Calculated properties

Within MS2, tetragonal ZrNiSi [I4/mmm] is found to have a N(E) within ~0.2 eV of EF of 0.686 states/eV per atom.
triclinic W8NbMo [P-1] (-4.5% (001) biaxial strain, out-of-plane dimension fixed) was studied in r2SCAN+SOC (remark: doubtful), where its N(E) within ~0.2 eV of EF equals 0.401 states/eV per atom.
Within PET-OMat-S (machine-learned potential), tetragonal TiFe4S4 [I4/m] is found to have an elastic stiffness c44 of 25.56 GPa, a highest zone-center phonon frequency of the computed cell of 365.4 cm-1, a mixing energy relative to Ti5S4 and Fe5S4 in the I4/m structure of 39.58 meV per atom, a Poisson's ratio (Voigt–Reuss–Hill average) of 0.333, a vL (polycrystal) of 4.843 km/s and a polycrystalline shear wave velocity of 2.422 km/s.
CsMgBr3 [P63/mmc] was studied in PET-OMat-S (machine-learned potential), where its frequency of the lowest Γ-point optical mode (negative values denote imaginary frequencies) equals 21.49 cm-1.